DFT results

Formula; Symmetry; System; Functional; IP [eV]
beta-LiAsSe₂ (010) surface; -; 8.1 Å film; DFT (PBEsol); 5.32
PbZnS₂ (112̄0) surface; R3m, No. 160; 3.9 Å film; DFT (PBEsol); 5.31